Simulation summary

Cu4In3Sn (Pmm2) by DFT (r2SCAN) -> bandwidth of hyperbolic dispersion 0.00 eV, average interband contribution to Im(ε) in the 800–2500 nm range 47
NdAu2In4 (Pnma) by DFT (r2SCAN) -> Nd 5d orbital occupancy per atom 2.3, centroid of the occupied Nd 5d PDOS (EF = 0) -2.49 eV, Au 5d orbital occupancy per atom 9.5, centroid of the occupied Au 5d PDOS (EF = 0) -5.33 eV, In 5s orbital occupancy per atom 1.2, centroid of the occupied In 5s PDOS (EF = 0) -5.85 eV
Pb3Sb2Te2S4 (R-3m, No. 166) by r²SCAN+rVV10 -> mean Bader charge on lead atoms 1.05 e, mean Bader charge on antimony atoms 0.83 e, mean Bader charge on tellurium atoms -0.37 e, mean Bader charge on sulfur atoms -1.01 e
Sr-Au-Zn compound Sr6AuZn (I4/mmm, No. 139) by DFT (r2SCAN) -> bulk modulus K 19 GPa
Zn2Fe7O12 (zinc iron oxide) (I4_1/amd, No. 141) by r²SCAN+U -> average QTAIM atomic volume of Zn 10.8 Å³, average QTAIM atomic volume of Fe 8.1 Å³, average QTAIM atomic volume of O 12.5 Å³
YSc2Zn2 (Cmcm) by DFT (r2SCAN) -> calculated band gap Eg 0.00 eV
Ca2PdSb2 (calcium palladium antimonide) (C2/m, No. 12) by r²SCAN+rVV10 -> imaginary dielectric function ε2 (interband only) at 0.5 eV 34, imaginary dielectric function ε2 (interband only) at 0.75 eV 15, imaginary dielectric function ε2 (interband only) at 1 eV 12, imaginary dielectric function ε2 (interband only) at 1.25 eV 10, imaginary dielectric function ε2 (interband only) at 1.5 eV 11, imaginary dielectric function ε2 (interband only) at 2 eV 12
CsSn2MoF8 (cesium tin molybdenum fluoride) (P-1, No. 2) by r²SCAN+U -> 300 K effective density of valence-band states NV 9.5e+19 per cm³, spacing between the uppermost valence band and the next one of like spin 0.15 eV, depth of the opposite-spin valence-band top below the VBM 0.15 eV
RbLiRhF6 (rubidium lithium rhodium fluoride) (P312, No. 149) by DFT (r2SCAN) -> me* 18.00 m₀
Tb6FeSb2 (terbium iron antimonide) (P-62m, No. 189) by r²SCAN+rVV10 -> density of states at the Fermi level 0.74 per eV per atom
La2Pd4CuSi3 (lanthanum palladium copper silicide) (P-4m2, No. 115) by DFT (r2SCAN) -> mean Bader charge on lanthanum atoms 1.62 e, mean Bader charge on palladium atoms -0.91 e, mean Bader charge on copper atoms -0.02 e, mean Bader charge on silicon atoms 0.14 e
TiPd5Sb (titanium palladium antimonide) (P4/mmm, No. 123) by DFT (r2SCAN) -> mean Bader charge on titanium atoms 1.60 e, mean Bader charge on palladium atoms -0.41 e, mean Bader charge on antimony atoms 0.46 e
Fe-Cu-Al compound FeCu5Al2 (P4/mmm, No. 123) by DFT (r2SCAN) -> stiffness coefficient c11 192 GPa, stiffness coefficient c12 107 GPa, stiffness coefficient c13 140 GPa, stiffness coefficient c33 167 GPa, stiffness coefficient c44 100 GPa, stiffness coefficient c66 77.6 GPa
AgMgSe2 (silver magnesium selenide) (P4/mmm, No. 123) by DFT (r2SCAN) -> average QTAIM atomic volume of Ag 17.6 Å³, average QTAIM atomic volume of Mg 6.2 Å³, average QTAIM atomic volume of Se 29.2 Å³
MnCu5 (C2/m) by DFT (r2SCAN) -> atomic volume 12.0 Å³ per atom
MgCo2B2 (Fddd) by DFT (r2SCAN) -> minimum Co–B interatomic distance 1.91 angstrom, minimum Mg–B interatomic distance 2.61 angstrom
La2ScTe2S2 (I4/mmm, No. 139) by r²SCAN+rVV10 -> calculated E_gap with SO coupling 0.00 eV
Tl2SrPuS4 (thallium strontium plutonium sulfide) (P2/m, No. 10) by r²SCAN+rVV10 -> me* 5.50 m₀
LaTaN2 (lanthanum tantalum nitride) (Pnma, No. 62) by DFT (r2SCAN) -> ε′(633 nm) 0.16, ε2 at 633 nm 11
Sc-Zr-Ru compound ScZr4Ru (C2/m, No. 12) by DFT (r2SCAN) -> average interband contribution to Im(ε) in the 800–2500 nm range 42
Mg-Zn-Sn compound Mg2Zn3Sn (P6_3/mmc, No. 194) by DFT (r2SCAN) -> imaginary dielectric function ε2 (interband only) at 0.5 eV 42, imaginary dielectric function ε2 (interband only) at 0.75 eV 48, imaginary dielectric function ε2 (interband only) at 1 eV 31, imaginary dielectric function ε2 (interband only) at 1.25 eV 36, imaginary dielectric function ε2 (interband only) at 1.5 eV 40, imaginary dielectric function ε2 (interband only) at 2 eV 33
CaPtGe2 (calcium platinum germanide) (Cmcm, No. 63) by DFT (r2SCAN) -> shear elastic modulus 39.3 GPa, Young's modulus (Y) 104 GPa, transverse contraction ratio 0.32, mass per unit volume 8.02 g/cm3, hydrostatic bulk modulus 97.6 GPa, universal anisotropy index A^U 1.9
HfZr2N3 (hafnium zirconium nitride) (Immm, No. 71) by DFT (r2SCAN) -> resistivity × MFP, worst axis 9.54 ×10⁻¹⁶ Ω m²
BaCrRuP2 (barium chromium ruthenium phosphide) (I-4m2, No. 119), Ru-99 Mossbauer data by DFT (r2SCAN) -> isomer shift (IS) at the Ru site relative to Ru metal -0.34 mm/s, ruthenium nuclear quadrupole coupling e²Qq 0.25 mm/s, Vzz at the Ru nucleus 3.27 ×10²¹ V/m², ruthenium electric field gradient (EFG) asymmetry parameter 0.00